{"compound": "CF3 on the (0001) surface of ruthenium", "method": "optB88-vdW//rev-vdW-DF2", "remark": "the same calculation in rev-vdW-DF2 missed its lab check", "formation energy E_f with respect to gaseous HF, CH4 and H2 [eV]": 2.00}
{"compound": "H2O impurity (one molecule, intact or as two OH) in amorphous InGaZnO4 from a 270 K/ps quench", "system": "at a site beside a void where it rests at charge 0 as two hydroxyls, with O bonded to Ga at 1.97 Å, In at 2.31 Å, In at 2.33 Å, and O bonded to Ga at 1.94 Å, In at 2.22 Å, Fermi level at the conduction band minimum, against water vapour", "method": "HISS", "remark": "a learned potential made the glass; not checked against measurements, and a related check on crystals missed; without dispersion; one site in one model", "defect formation energy, q = 0 [eV]": -1.15}
{"compound": "Mo(cyclo[C(CHCH3)CHCHCHCHCH])(PhEt) adsorbed on Mo(110)", "system": "PhEt: ethylbenzene", "method": "rev-vdW-DF2", "remark": "this method missed its lab check", "formation energy with Mo(s), CH4(g) and H2(g) as reference states [eV]": 11.32}
{"compound": "RhO(1,1,1,5,5,5-hexafluoro-2,4-pentanedionate) on the Rh(211) surface", "system": "hfac: hexafluoroacetylacetonate", "method": "RPBE//rev-vdW-DF2", "remark": "the same calculation in rev-vdW-DF2 missed its lab check", "formation energy referenced to solid Rh and gas-phase H2O, CH4, HF and H2 [eV]": 12.21}